Simulation summary

CoO (P63/mmc)
functional: r2SCAN+U
E_form: -1.15 eV atom⁻¹
expt.: CoO (Fm-3m): formation enthalpy = -237.7 kJ/mol (298 K)

Sc3TiPd4Sb4 (P-43m)
functional: r2SCAN
E_form: -0.99 eV atom⁻¹